Computed values

Calculations on a surface Mo atom (bonded to H, O and 10 Mo, and to C of the adsorbate; 1.2 Å below the adsorbate-free surface's top heavy atom) beside reacted InMe3 (split into CH3In (on Mo) and 2 × CH3 (on Mo)) on half-monolayer (2×1) phase of O in triply coordinated sites on Mo(110) (adsorption density 0.89 nm⁻²) with r²SCAN ΔSCF on r²SCAN+rVV10 geometries (remark: its lab check passed, but had no case like this; other products may be lower) yield a core-level Mo 3d5/2 binding energy (from the Fermi level, calibrated to one measured line) of 228.05 eV, a core-level Mo 3d5/2 binding-energy shift (relative to the substrate's own line) of 0.15 eV, an initial-state part of the Mo 3d5/2 shift (relative to the substrate's own line) of 0.27 eV and a final-state (screening) part of the Mo 3d5/2 shift (relative to the substrate's own line) of -0.12 eV.